Within LDA on r²SCAN+rVV10 geometries, a freestanding ZrO₂ membrane with (010) faces and 6 cation layers, derived from the polar oIII polymorph (Pca2_1) (polar axis c, 2×1 cell, bare, doped with 1 Si for Zr per 54 Å² cell, dopants in the second cation layer) (remark: not checked against measurements) is found to have an energy to dissolve Si, consuming low cristobalite and producing monoclinic ZrO₂ of 0.418 eV per Si and a doping-induced change in the vacuum level difference (dopant-side surface minus opposite surface) of -0.28 eV.